Simulation summary

Q: What does r2SCAN give for monoclinic VMoSi<sub>3</sub>Ge (space group Cm, monoclinic)?
A: The average distance from Si to its 10 nearest neighbors is 2.616 angstrom and the average distance from Ge to its 10 nearest neighbors is 2.630 angstrom.